Simulation summary

According to r2SCAN+SOC, C12H8N2O4Pd in P21/c has a r2SCAN gap with the coupling of 2.24 eV.
At the r2SCAN+SOC level, C8H8O4Zn in P-1 shows a r2SCAN gap with the coupling of 4.72 eV.
At the r2SCAN+SOC level, C8H4F4N2O4 in C2/c shows a r2SCAN gap with the coupling of 2.79 eV.
At the r2SCAN+SOC level, bismuth telluride in R3m shows a r2SCAN gap with the coupling of 0.23 eV. Experiment gives Bi2Te3 (tellurobismuthite, R-3m) a band gap of 0.15 eV.
According to r2SCAN+SOC, lanthanum zinc titanium oxide (La₂ZnTi₂O₈) in P4̄m2 has a r2SCAN gap with the coupling of 2.74 eV.
At the r2SCAN+SOC level, cesium copper hafnium telluride (Cs₂Cu₂HfTe₄) in C222 shows a r2SCAN gap with the coupling of 1.54 eV.
According to r2SCAN+SOC, gold rhodium fluoride (AuRhF₆) in C2/m has a r2SCAN gap with the coupling of 0.18 eV.
According to r2SCAN+SOC, bromophenylboronic acid in P1̄ has a r2SCAN gap with the coupling of 3.85 eV.